First-principles data

According to hybrid DFT (HSE06), TiSi2 (space group P6422) (remark: without LO-TO splitting) has an ω_max(Γ) of 397 cm^-1. According to DFT (LDA), Rb2P3N3 (space group Fmmm) (remark: doubtful: it includes the strain energy of another functional's geometry) has an enthalpy of formation of 0.02 eV/atom. At the DFT (LDA) level, CuSc2AsS2 (space group I-4m2) shows a calculated lowest direct bandgap of 1.189 eV. At the DFT (r2SCAN) level, Nb3MoC2N2 (space group Pmm2) shows an atomic volume of 10.9 Å³/atom. At the DFT (LDA) level, Ga4S4TeSe (space group Imm2) shows a G_Hill of 21.82 GPa, an aggregate Young's modulus Y (VRH) of 53.30 GPa, a Γ-point frequency of the computational cell's topmost phonon branch of 396.0 cm^-1, a Poisson's ratio (Voigt–Reuss–Hill average) of 0.222, a polycrystalline P-wave velocity of 3.784 km/s and a S-wave velocity of the polycrystalline material of 2.263 km/s. At the DFT (r2SCAN) level, ZnAl2SnN4 (space group I-42m) shows an average electron effective mass of 0.22 m_0. At the DFT (r2SCAN) level, orthorhombic TiPd martensite (shear strain of +1.12% between the [001] and [100] directions) shows a lowest q = 0 optical phonon frequency ν_opt (minus sign if imaginary) of 78.65 cm^-1. According to rVV10, OsNO2F6 (space group Cmmm) (6 GPa) (remark: without LO-TO splitting) has an ω_max(Γ) of 2328 cm^-1. According to DFT (r2SCAN), SrAg2AlGe (space group C2) has a cell parameter a of 6.118 angstrom, a lattice parameter b of 11.60 angstrom, a c of 4.219 angstrom, a density of 6.167 g cm⁻³, a mean NN distance of 2.760 angstrom and an average bond length from Al to its 8 closest atoms of 2.875 angstrom. According to DFT (PBEsol), AuAlSe2O8 (space group C2/m) has a static dielectric constant κ of 6.1. At the hybrid DFT (HSE06) level, PtAlSi (space group F-43m) (at the lattice parameters of PtGaSi) shows a calculated band gap of 0.00 eV. At the PBEsol+D3(BJ) level, CsNaMg2SbAs (space group Imm2) (remark: doubtful: it includes the strain energy of another functional's geometry) shows an enthalpy of formation of -0.56 eV/atom.